Calculations on Sc2HfN [Immm] with DFT-PBEsol yield a volume of 17.5 Å³ per atom. Calculations on PdLi2F3Br [Amm2] with AM05 yield a volume of 14.4 Å³ per atom. With DFT-PBEsol, we obtain for InAu [P4/nmm] a volume of 20.6 Å³ per atom. With SCAN, we obtain for HfY2LaO [P4/mmm] a volume of 23.2 Å³ per atom. With DFT-PBEsol, we obtain for AuTiZr [Imma] a volume of 18.3 Å³ per atom. With DFT-PBEsol, we obtain for Mg2SeTe [P4/mmm] a volume of 23.1 Å³ per atom. With rMS-RPBEl, we obtain for HfY2O3 [I4/mmm] a volume of 13.5 Å³ per atom. With DFT-PBEsol, we obtain for Ba2RbO6At [R-3] a volume of 18.2 Å³ per atom. Calculations on AuAsTe4 [C2/m] (-1.5% uniaxial strain along [100]) with WC yield a volume of 26.8 Å³ per atom. With MACE-MPA-0 (machine-learned potential), we obtain for Zr2As2TeSe [Imm2] a volume of 22.2 Å³ per atom. With r2SCAN+D3(BJ), we obtain for SnCu2Cl6 [R-3] a volume of 22.6 Å³ per atom. Calculations on PbRhZrLi [F-43m] with PET-MAD-S 1.6 (machine-learned potential) yield a volume of 17.5 Å³ per atom. With DFT-PBEsol, we obtain for TaTi3C2 [Pm] a volume of 13.0 Å³ per atom. With r2SCAN+rVV10, we obtain for AlCrSe3 [Cmc2_1] a volume of 22.4 Å³ per atom. Calculations on K3FrCl4 [Cmmm] with hybrid DFT (HSE06) yield a volume of 35.7 Å³ per atom. With DFT (r2SCAN), we obtain for Be3MgH4F4 [C2] a volume of 12.0 Å³ per atom. With PET-OMat-S+D3(BJ) (machine-learned potential), we obtain for AlBNP [Pmc2_1] (+1.5% biaxial strain in the (100) plane) a volume of 11.7 Å³ per atom. With rev-vdW-DF2, we obtain for CuPd2Fe [P4/mmm] (+0.75% uniaxial strain along [001]) a volume of 13.5 Å³ per atom. With PET-OMat-S (machine-learned potential), we obtain for Al2V6NbTa3 [R3m] a volume of 15.3 Å³ per atom. With r2SCAN+D4, we obtain for AlSbSiSe [P3m1] a volume of 27.2 Å³ per atom. With r2SCAN+D3(BJ)-ATM, we obtain for NbY3O7 [Cmcm] a volume of 13.0 Å³ per atom. Calculations on AlAu2Zr [Fm-3m] with hybrid DFT (HSE06) yield a volume of 18.0 Å³ per atom. Calculations on InGeI2Br [Cm] with vdW-DF3-opt1 yield a volume of 34.0 Å³ per atom. With DFT (LDA), we obtain for Mo3As2P [R32] a volume of 15.0 Å³ per atom. With DFT (r2SCAN), we obtain for MgTiRu2 [P4/mmm] a volume of 14.7 Å³ per atom. Calculations on Ca6Se3S2 [C2/m] with DFT (r2SCAN) yield a volume of 26.8 Å³ per atom. Calculations on SrBa [P-3m1] with DFT (r2SCAN) yield a volume of 61.3 Å³ per atom. Calculations on In2Mg2ScBa [P-3m1] with optB86b-vdW yield a volume of 28.3 Å³ per atom. With DFT-PBEsol, we obtain for SnCdCuAgSeS3 [P1] (-1.5% biaxial strain in the (010) plane) a volume of 22.7 Å³ per atom. Calculations on Cd3Mg2SSe4 [R3m] (+1.5% biaxial strain in the (0001) plane) with DFT (r2SCAN) yield a volume of 27.5 Å³ per atom. Calculations on PbSnNb10 [C2/m] with PET-OMat-S (machine-learned potential) yield a volume of 19.0 Å³ per atom. Calculations on Sr2BaTe3 [P-3m1] with DFT (r2SCAN) yield a volume of 39.8 Å³ per atom.